PBEsol on rescaled r²SCAN geometries predicts that cleavage through a sheet of Sc on Ru sites in the (0001) plane of Ru (P6_3/mmc, hexagonal) (Γ_Sc = 3.95 nm⁻² (1 per 4 primitive 2D cells), cell charge q = 0, cleaved between atomic planes spaced by 2.13 Å) (remark: not checked against measurements) has a change in work of separation per Sc solute atom vs. the undoped crystal, without surface relaxation of -0.89 eV, an ideal cleavage strength (rigid separation, estimated at the opening where the r2SCAN stress peaks) of 37.1 GPa and a relative change in peak traction compared with the pure crystal, estimated at the r2SCAN peak opening of -11.8 %.
r²SCAN on rescaled PBEsol geometries predicts that cleavage through a sheet of Sc on Co sites in the (0001) plane of Co (P6_3/mmc, hexagonal) (Γ_Sc = 4.78 nm⁻² (1 per 4 primitive 2D cells), cell charge q = 0, cleaved between atomic planes spaced by 1.98 Å) (remark: not checked against measurements) has a change in work of separation per Sc solute atom vs. the undoped crystal, without surface relaxation of -0.32 eV, a rigid-block cohesive strength estimated at the separation of maximum traction in PBEsol of 31.0 GPa and a relative change in cohesive strength vs. the pure crystal (estimated at the separation where the PBEsol traction peaks) of -10.7 %.